Computed values

| Crystal | Symmetry | Case | Theory | Result |
|---|---|---|---|---|
| NbSiAs | P4/nmm | (100) surface, 8.8 Å film | DFT (PBE) | mean nearest-neighbour (NN) spacing 2.585 Å; distance between the top and bottom atomic planes of the slab 7.008 Å; separation of the closest pair of atoms 2.453 Å |
| (11-20)-oriented ordered Cd0.5Zn0.5Se surface | No. 160 | 6.2 Å film | DFT (PBEsol) | mean nearest-neighbour (NN) spacing 2.451 Å; distance between the top and bottom atomic planes of the slab 4.646 Å; separation of the closest pair of atoms 2.381 Å |
| (11-20)-oriented AlAsInP surface | No. 160 | 4.1 Å film | DFT (PBEsol) | mean nearest-neighbour (NN) spacing 2.390 Å; distance between the top and bottom atomic planes of the slab 2.867 Å; separation of the closest pair of atoms 2.299 Å |
| Fe5PtNi4 | P4/mmm | (110) surface, 7.2 Å film | DFT (PBEsol) | mean nearest-neighbour (NN) spacing 2.436 Å; distance between the top and bottom atomic planes of the slab 5.780 Å; separation of the closest pair of atoms 2.386 Å |
| (110)-oriented chalcopyrite CuInSe2 surface | - | 8.2 Å film | DFT (PBEsol) | mean nearest-neighbour (NN) spacing 2.401 Å; distance between the top and bottom atomic planes of the slab 6.647 Å; separation of the closest pair of atoms 2.305 Å |
| (0001)-oriented NiPt2 surface | No. 164 | 6.5 Å film | DFT (PBEsol) | mean nearest-neighbour (NN) spacing 2.572 Å; distance between the top and bottom atomic planes of the slab 4.084 Å; separation of the closest pair of atoms 2.572 Å |
| (10-10)-oriented Mg2Sn surface | No. 189 | 9.7 Å film | DFT-LDA | mean nearest-neighbour (NN) spacing 3.030 Å; distance between the top and bottom atomic planes of the slab 8.174 Å; separation of the closest pair of atoms 2.979 Å |
| SSe3SnTi | - | 2D form | DFT (PBE) | mean nearest-neighbour (NN) spacing 2.551 Å; out-of-plane distance between the outermost atoms 3.141 Å; a-axis length 3.617 Å; unit-cell edge length b 6.606 Å; average bond length from S to its 3 closest atoms 2.532 Å; average bond length from Se to its 3 closest atoms 2.678 Å |